Calculated properties

AuCuSn$_2$ (P$\bar{3}$m1, no. 164), neutral Cu vacancy (V$_\text{Cu}$) (next to 1 Au, 1 Cu and 6 Sn), pure-element reservoirs, 36-atom supercell by MACE-MPA-0 (machine-learned potential) → defect formation energy 0.3 eV